When BaPdAs in I41md, tetragonal is calculated with r²SCAN+rVV10, the resistivity times mean free path along worst axis is 37.0 ×10⁻¹⁶ Ω m². When Ca4NiGa3 in Pmm2, orthorhombic is calculated with r2SCAN meta-GGA, the resistivity times mean free path along worst axis is 60.3 ×10⁻¹⁶ Ω m². When Ti5Ta2Mo5 in C2/m is calculated with r2SCAN meta-GGA, the resistivity times mean free path along worst axis is 15.9 ×10⁻¹⁶ Ω m². We ran r2SCAN meta-GGA on TiRuPt in Amm2, orthorhombic and found that its resistivity times mean free path along worst axis is 21.1 ×10⁻¹⁶ Ω m². We ran r2SCAN meta-GGA on ordered Ta2.5Nb0.5W2 in P4/mmm, tetragonal and found that its resistivity times mean free path along worst axis is 13.0 ×10⁻¹⁶ Ω m². We ran r2SCAN meta-GGA on CaLaCu2O5 in P4/mmm, tetragonal and found that its resistivity times mean free path along worst axis is 275 ×10⁻¹⁶ Ω m². We ran r2SCAN meta-GGA on Ta4Nb2Sn3C3 in C2/c, monoclinic and found that its resistivity times mean free path along worst axis is 23.7 ×10⁻¹⁶ Ω m². We ran r2SCAN meta-GGA on HfTi2Pd in P4mm and found that its resistivity times mean free path along worst axis is 21.4 ×10⁻¹⁶ Ω m². When Ni2RuZnC in P4/mmm, tetragonal is calculated with r2SCAN meta-GGA, the resistivity times mean free path along worst axis is 58.7 ×10⁻¹⁶ Ω m². When LaRhGe in P21/c, monoclinic is calculated with r2SCAN meta-GGA, the resistivity times mean free path along worst axis is 61.9 ×10⁻¹⁶ Ω m². When Ca3Mg2Zn7 in R-3m is calculated with r2SCAN meta-GGA, the resistivity times mean free path along worst axis is 13.3 ×10⁻¹⁶ Ω m². When Hf2Co2Ir2ZnAl in P-4m2 is calculated with r2SCAN meta-GGA, the resistivity times mean free path along worst axis is 20.4 ×10⁻¹⁶ Ω m². When Sr2NiPt3Ga4 in P-4m2, tetragonal is calculated with r2SCAN meta-GGA, the resistivity times mean free path along worst axis is 33.8 ×10⁻¹⁶ Ω m². When CrMn2Ni in P4/mmm, tetragonal is calculated with r2SCAN meta-GGA, the resistivity times mean free path along worst axis is 16.9 ×10⁻¹⁶ Ω m² and the spin polarisation of current is 50 %. We ran r2SCAN meta-GGA on La4RhPtAu2 in P2/m, monoclinic and found that its resistivity times mean free path along worst axis is 23.0 ×10⁻¹⁶ Ω m². When RhAuGa4 in Imma, orthorhombic is calculated with r2SCAN meta-GGA, the resistivity times mean free path along worst axis is 13.4 ×10⁻¹⁶ Ω m². When V3WMo3 in P21/m, monoclinic is calculated with r2SCAN meta-GGA, the resistivity times mean free path along worst axis is 10.1 ×10⁻¹⁶ Ω m². When MgZn2Ga3 in R-3m is calculated with r2SCAN meta-GGA, the resistivity times mean free path along worst axis is 17.0 ×10⁻¹⁶ Ω m². We ran r2SCAN meta-GGA on Ca3Au3Si in C2/m, monoclinic and found that its resistivity times mean free path along worst axis is 65.9 ×10⁻¹⁶ Ω m². We ran r2SCAN meta-GGA on Sc6CuZn3 in P21/m, monoclinic and found that its resistivity times mean free path along worst axis is 35.6 ×10⁻¹⁶ Ω m². We ran r2SCAN meta-GGA on Ca2Ge2Si in C2/m and found that its resistivity times mean free path along worst axis is 74.4 ×10⁻¹⁶ Ω m². We ran r2SCAN meta-GGA on Ni2Pt3Ag in P4/mmm, tetragonal and found that its resistivity times mean free path along worst axis is 12.9 ×10⁻¹⁶ Ω m² and its spin polarisation of current is 41 %. When NbCo5Al4 in P4/mmm, tetragonal is calculated with r2SCAN meta-GGA, the resistivity times mean free path along worst axis is 32.6 ×10⁻¹⁶ Ω m². When Zr6PTe2 in P-62m, hexagonal is calculated with r2SCAN meta-GGA, the resistivity times mean free path along worst axis is 31.8 ×10⁻¹⁶ Ω m².